Calculated properties

| crystal | system | method | remark | result |
|---|---|---|---|---|
| thermal atomic layer deposition of MoSi2 on the Si-terminated (10-11) surface of hexagonal MoSi2 using MoCl5 followed by SiH3N(CH3)2 | doses: 10 Pa for 2 s then 100 Pa for 10 s, with 5 s purges | a mean-field microkinetic model on RPBE//rev-vdW-DF2 (worse than guessing on published processes) | this model missed its lab check; some by-products' volatility is assumed; saturation is unsure, as dense layers rebuild the surface; etching; that may be false, as this functional puts deposition too far uphill; the amount may depend on the film's assumed reach | net areal density of Mo atoms added per cycle at 400 °C -5.0 atoms/nm²; net areal density of Si atoms added per cycle at 400 °C -10 atoms/nm² |
| thermal atomic layer deposition of Mo on Mo(111) from Mo(C6H6)2 and H2, with Mo(C6H6)2 dosed first | doses: 10 Pa for 2 s then 100 Pa for 10 s, with 5 s purges | a mean-field microkinetic model on rev-vdW-DF2 (worse than guessing on published processes) | this model missed its lab check; the model has no sink for the precursor's carbon, so any that stays limits growth; no growth of Mo, with solid MoC favoured; that may be false, as this functional puts deposition too far uphill | net areal density of Mo atoms added per cycle at 100 °C 0.00 atoms/nm²; net areal density of Mo atoms added per cycle at 400 °C 0.00 atoms/nm² |
| Mo5Si3 thermal ALD with alternating MoBr4 and SiH2I2 pulses, MoBr4 first, on Si-terminated Mo5Si3(110) | doses: 10 Pa for 2 s then 100 Pa for 10 s, with 5 s purges | a mean-field microkinetic model on r2SCAN+rVV10//rev-vdW-DF2 (worse than guessing on published processes) | this model missed its lab check; growth from the precursor alone may be false; some by-products' volatility is assumed; self-limited growth, off the film's composition; the outcome rests on a by-product's vapour pressure, which is very unsure | net areal density of Mo atoms added per cycle at 400 °C 0.32 atoms/nm²; net areal density of Si atoms added per cycle at 400 °C 0.63 atoms/nm² |